DFT results

NbWS3Se [P3m1, #156] (+1% uniaxial strain parallel to [11-20]) was studied in PBE, where its electronic density of states near the Fermi level (within about 0.2 eV) equals 0.445 states/eV per atom.
VSnSe4 [P3m1, #156] was studied in LDA, where its electronic density of states near the Fermi level (within about 0.2 eV) equals 0.452 states/eV per atom, its spin polarisation near the Fermi level equals 70.68 % and its max. atomic spin moment ms equals 1.183 μB.
Within LDA, MnNi2Ge2 [Cmcm] (-1% biaxial strain in the (100) plane) (remark: doubtful) is found to have an electronic density of states near the Fermi level (within about 0.2 eV) of 1.434 states/eV per atom, an elastic strain energy of 1.760 meV/atom and a half-trace of the in-plane stress tensor (compression negative) of -2.065 GPa.
Within TPSS, PdAu [R-3m, #166] (+1.2% (10-10) biaxial strain) is found to have an electronic density of states near the Fermi level (within about 0.2 eV) of 0.622 states/eV per atom and a mean magnitude of the group velocity on the Fermi surface of 5.250 10⁵ m/s.